DFT results

| formula | symmetry | case | functional | remark | binding energy of interstitial S to the vacancy (positive if they attract, without zero-point energy) [eV] | binding energy of interstitial S to the vacancy (positive if they attract, with zero-point energy) [eV] |
|---|---|---|---|---|---|---|
| Ta | P42/mnm | S trapped at a vacancy, the lowest of the inequivalent Ta sites, S next to 8 Ta | DFT (r2SCAN) | not checked against measurements; includes the vacancy's move to another kind of site | 3.17 | 3.20 |